Simulation summary

| crystal | symmetry | theory | remark | result |
|---|---|---|---|---|
| V2TaC | Cmcm | r2SCAN | metallic, and in good metals electrons carry most of the heat | electronic thermal conductivity by Wiedemann Franz at 300 K 51 W/(m K); bulk over shear modulus 1.65; longitudinal sound speed 6.86 km/s; transverse sound speed 3.98 km/s; mean sound speed 4.41 km/s; Debye temperature 578 K; minimum lattice thermal conductivity 1.6 W/(m K) |
| GaCuCaBa | R3m | r²SCAN+rVV10 | metallic, and in good metals electrons carry most of the heat | electronic thermal conductivity by Wiedemann Franz at 300 K (r2SCAN) 12 W/(m K); bulk over shear modulus 2.33; longitudinal sound speed 2.85 km/s; transverse sound speed 1.49 km/s; mean sound speed 1.67 km/s; Debye temperature 156 K; minimum lattice thermal conductivity 0.32 W/(m K) |
| tungsten mononitride | Cm | r2SCAN | metallic, and in good metals electrons carry most of the heat | electronic thermal conductivity by Wiedemann Franz at 300 K 28 W/(m K); bulk over shear modulus 1.80; longitudinal sound speed 6.45 km/s; transverse sound speed 3.64 km/s; mean sound speed 4.05 km/s; Debye temperature 544 K; minimum lattice thermal conductivity 1.6 W/(m K) |
| HfMg | P4/nmm | r2SCAN | metallic, and in good metals electrons carry most of the heat | electronic thermal conductivity by Wiedemann Franz at 300 K 45 W/(m K); bulk over shear modulus 1.63; longitudinal sound speed 3.96 km/s; transverse sound speed 2.30 km/s; mean sound speed 2.56 km/s; Debye temperature 270 K; minimum lattice thermal conductivity 0.60 W/(m K) |